First-principles data

Crystal & Case & Functional & Remark & Decimal log of the ratio of uptake rates on TiN(100) and on Si3N4 at 150 °C & Decimal log of the ratio of uptake rates on TiN(100) and on Si3N4 at 250 °C & Decimal log of the ratio of uptake rates on TiN(100) and on Si3N4 at 350 °C \\
\hline
bare (100)-oriented TiN relative to amorphous Si3N4 with surface group densities of 4.3 nm⁻² for NH2 and 4.3 nm⁻² for NH & initial uptake of (benzene)(1,3-cyclohexadiene)ruthenium after the inhibitor acetylacetone (enol) (100 Pa; a full layer wherever it stays), precursor at 10 Pa & transition-state theory on optB88-vdW//r²SCAN+rVV10 (no better than guessing on published processes) & r2SCAN+rVV10 missed its lab check on sticking probabilities; first steps on ideal surfaces, not a film's selectivity; one patch of a glass that a learned potential made; the slab has a lower form; this approach missed its lab check on selectivity; uptake on Si3N4 may be too low; uptake on TiN(100) may be too low & -28.9 & -24.0 & -20.5 \\